DFT results

| compound | theory | remark | distance to the closest Ta atom at the transition state for the easiest surface hop [angstrom] | elevation above the unadsorbed surface's outermost atom at the activated state of the easiest hop [angstrom] | Bader charge at the saddle point for the most favorable hop [e] | size of the adatom's Hirshfeld spin moment at the activated state of the easiest hop [μ_B] |
|---|---|---|---|---|---|---|
| Cu monomer on Ta(110) with a quarter of the first-layer atoms replaced by W | r2SCAN+rVV10 | the added element's arrangement is assumed | 2.50 | 1.99 | -0.38 | 0.00 |